A (001) film of Y2Al3As2 (about 14 Å thick (on the ordered crystal's own axes)) was studied in DFT (PBEsol), where its average DOS within approximately ±0.2 eV of the Fermi level equals 0.339 states/eV per atom. The (110) surface of rocksalt cadmium oxide (5.0 Å film) was studied in DFT (PBEsol), where its average DOS within approximately ±0.2 eV of the Fermi level equals 0.307 states/eV per atom. ordered Sn0.5Ge0.5 [Pmna] was studied in DFT (PBEsol), where its average DOS within approximately ±0.2 eV of the Fermi level equals 0.102 states/eV per atom. Within DFT (PBEsol), the (110) surface of Mn2CoNi [P4/mmm] (6.1 Å film) (remark: doubtful) is found to have an average DOS within approximately ±0.2 eV of the Fermi level of 1.161 states/eV per atom. Within DFT (PBE), the (010) surface of AuCuSn2 [Imm2] (15.7 Å film) is found to have an average DOS within approximately ±0.2 eV of the Fermi level of 0.425 states/eV per atom. The (100) surface of Ru2Ir [Immm] (8.1 Å film) was studied in DFT (r2SCAN), where its average DOS within approximately ±0.2 eV of the Fermi level equals 1.305 states/eV per atom. Within DFT (PBE), the (100) surface of VWC [Pmn21] (5.9 Å film) is found to have an average DOS within approximately ±0.2 eV of the Fermi level of 0.902 states/eV per atom. The (001) surface of Ni (nickel) (10.4 Å film) was studied in DFT (PBEsol), where its average DOS within approximately ±0.2 eV of the Fermi level equals 1.672 states/eV per atom, its electron spin polarization in an energy window around E_F equals -79.96 % and its maximum local spin moment equals 0.718 Bohr magnetons. AlB2-type scandium diboride was studied in DFT (PBEsol), where its average DOS within approximately ±0.2 eV of the Fermi level equals 0.306 states/eV per atom and its ⟨v_F⟩ equals 6.089 10⁵ m/s. A (100) slab of MoPt (about 9 Å thick ({0001} on the underlying hexagonal axes), with Fe for the outermost Mo) was studied in DFT (PBEsol), where its average DOS within approximately ±0.2 eV of the Fermi level equals 1.035 states/eV per atom, its electron spin polarization in an energy window around E_F equals -19.11 % and its maximum local spin moment equals 2.934 Bohr magnetons. The (110) surface of Ti2AuCu [P4mm] (9.0 Å film) was studied in DFT (PBE), where its average DOS within approximately ±0.2 eV of the Fermi level equals 0.837 states/eV per atom. The (010) surface of FeSb2 (iron diantimonide) [Pnnm] (12.9 Å film) was studied in DFT (PBEsol) (remark: doubtful), where its average DOS within approximately ±0.2 eV of the Fermi level equals 0.677 states/eV per atom. PtCoO2 delafossite was studied in DFT-LDA (remark: doubtful), where its average DOS within approximately ±0.2 eV of the Fermi level equals 0.212 states/eV per atom. Within rev-vdW-DF2, a sheet of TaWMo2S8 [Cm] (1 layer) is found to have an average DOS within approximately ±0.2 eV of the Fermi level of 0.299 states/eV per atom. The (110) surface of rocksalt nickel(II) oxide (5.7 Å film) was studied in DFT-LDA (remark: doubtful), where its average DOS within approximately ±0.2 eV of the Fermi level equals 1.018 states/eV per atom. A sheet of CuC2N2S2 [P-1] (1 layer) was studied in DFT (PBEsol) (remark: not the ground state; doubtful: the run may have ended in a false, metastable or unconverged electronic or spin state), where its average DOS within approximately ±0.2 eV of the Fermi level equals 0.430 states/eV per atom, its electron spin polarization in an energy window around E_F equals 3.77 % and its maximum local spin moment equals 0.150 Bohr magnetons.